{"compound": "GeInNi2", "space_group": "P21/m", "system": "(012) facet, no spin", "method": "r2SCAN meta-GGA", "E_vac − E_F [eV]": 4.31}
{"compound": "Ca5Ge3", "space_group": "I4/mcm", "system": "(112) facet", "method": "r2SCAN meta-GGA", "surface energy γ [J m⁻²]": 0.76}